* O-site F dopant in a-InGaZnO₄, O position with first-shell Ga at 1.84, 1.88 Å and Zn at 2.03 Å in the undefected host, E_F at the CB minimum, (1/2)F₂ and (1/2)O₂ as energy references: DFT-r2SCAN (remark: a learned potential made the glass; not checked against measurements; one site in one model; in a larger cell the conduction band may take its electrons; includes a lasting rearrangement of the glass) formation energy of the defect in the -1 charge state 1.68 eV
* BH₂ adsorbed on F-precovered Mo(110) with 10.7 F atoms per nm², 1.12 nm² of surface per periodic cell: rev-vdW-DF2 (remark: this method missed its lab check on clean surfaces; the layer rearranges into a higher form than its reference, and a lower one may exist; the layer has a lower arrangement that the search missed) formation energy referenced to gas-phase BH₃ and H₂ -2.28 eV, adsorption energy relative to that on the clean surface (positive = destabilized) 0.19 eV
* SiH₃ adsorbed on the Ru(0001) surface with 1.9 preadsorbed acetylacetonate ligands per nm², 1.59 nm² cell, acac: acetylacetonate: optB88-vdW//rev-vdW-DF2 (remark: the same calculation in rev-vdW-DF2 missed its lab check on clean surfaces; a bond is so stretched that an adsorbate may be little more than its pieces) formation energy referenced to gas-phase SiH₄ and H₂ -2.17 eV